{"compound": "RuO₄/MgO(100), clean surface", "system": "coverage 0.71 per nm², intact", "method": "r2SCAN+rVV10", "remark": "the gap nearly closes, so it's sensitive to the cell and method", "shortest bond from adsorbate O to surface Mg [Å]": 2.13, "largest change in Ru-O bond length on adsorption [Å]": 0.029}